Calculated properties

Crystal & Symmetry & Case & Method & Remark & Result \\
\hline
La2NSeF & C2/m & - & DFT-PBEsol & doubtful & harmonic average of the effective mass of holes over crystal directions 1.561 m_0 \\
MgTiIrGa & F-43m & - & DFT-r2SCAN & - & harmonic average of the effective mass of holes over crystal directions 0.678 m_0 \\
BeZnS2 & I-42d & - & DFT-PBEsol & - & harmonic average of the effective mass of holes over crystal directions 0.593 m_0; modulus of rigidity (Hill average) 47.54 GPa; Hill-averaged Young's modulus 120.8 GPa; elastic constant C11 132.3 GPa; elastic constant C12 67.59 GPa \\
MgZn2HgSe2Te2 & Pm & - & TASK & - & harmonic average of the effective mass of holes over crystal directions 0.308 m_0 \\
CdZn3S3Te & Cm & - & BEEF-vdW & doubtful & harmonic average of the effective mass of holes over crystal directions 0.472 m_0 \\
Ba5SrS6 & C2/m & - & r2SCAN+D3(BJ)-ATM & - & harmonic average of the effective mass of holes over crystal directions 0.613 m_0 \\
InGa3Te2S2 & Pm & - & r2SCAN+D3(BJ) & doubtful & harmonic average of the effective mass of holes over crystal directions 0.349 m_0 \\
Cs4ZnAs2 & R-3m & - & DFT-PBEsol & - & harmonic average of the effective mass of holes over crystal directions 1.056 m_0; modulus of rigidity (Hill average) 6.04 GPa; Hill-averaged Young's modulus 15.74 GPa; elastic constant C11 22.68 GPa; elastic constant C12 9.50 GPa \\
Sr2SiO4 & I4/mmm & - & N12 & doubtful & harmonic average of the effective mass of holes over crystal directions 1.220 m_0 \\
InAl3GaP3As2 & Cm & - & DFT-PBEsol & - & harmonic average of the effective mass of holes over crystal directions 0.252 m_0; mixing energy relative to InAl4P3As2 and InGa4P3As2 in the Imm2 structure 4.769 meV per atom \\
CsK2Cl3 & Immm & - & DFT-r2SCAN & doubtful & harmonic average of the effective mass of holes over crystal directions 1.540 m_0 \\
Zn4TeSSe2 & Pm & - & DFT-PBEsol & - & harmonic average of the effective mass of holes over crystal directions 0.246 m_0; modulus of rigidity (Hill average) 27.64 GPa; Hill-averaged Young's modulus 72.24 GPa; highest Γ-point phonon frequency of the simulation cell 292.3 cm^-1; mixing energy relative to Zn2SSe and Zn2TeSe in the Pmc21 structure 24.62 meV per atom; Poisson's ratio (Hill) 0.307 \\
LaCrCl5F & I4mm & - & optPBE-vdW & doubtful & harmonic average of the effective mass of holes over crystal directions 3.398 m_0 \\
Al4N3P & Pm & - & DFT-PBEsol & - & harmonic average of the effective mass of holes over crystal directions 0.380 m_0 \\
LaAg3Sb2 & P-3m1 & - & HISS & doubtful: the gap is so narrow that the bands may be inverted & harmonic average of the effective mass of holes over crystal directions 0.169 m_0 \\
Ba2GaSnAs & P2_1/m & - & DFT-HSE06 & doubtful: the gap is so narrow that the bands may be inverted & harmonic average of the effective mass of holes over crystal directions 0.180 m_0 \\
KCa2BiO5 & Immm & - & DFT-r2SCAN & doubtful & harmonic average of the effective mass of holes over crystal directions 2.258 m_0 \\
KPb2C2O6F & P6_3/mmc & - & rVV10 & - & harmonic average of the effective mass of holes over crystal directions 3.107 m_0 \\
K2Mg2AsSb & P4mm & - & DFT-r2SCAN & doubtful & harmonic average of the effective mass of holes over crystal directions 0.597 m_0 \\
Mg2NiBr6 & C2/m & 2D sheet, 1 layer & r2SCAN+rVV10 & - & harmonic average of the effective mass of holes over crystal directions 0.858 m_0; largest atomic spin magnetic moment 1.552 Bohr magnetons \\
Mg2Nb2O7 & C2/m & - & DFT-r2SCAN & - & harmonic average of the effective mass of holes over crystal directions 1.530 m_0 \\
Y2CI2 & P-3m1 & 2D sheet, 2 layers & optB86b-vdW & - & harmonic average of the effective mass of holes over crystal directions 0.345 m_0 \\
SrBi2O4 & R-3m & - & r2SCAN+D3(BJ) & - & harmonic average of the effective mass of holes over crystal directions 1.547 m_0 \\
K2ScInO4 & P2/m & - & DFT-PBEsol & doubtful & harmonic average of the effective mass of holes over crystal directions 1.264 m_0 \\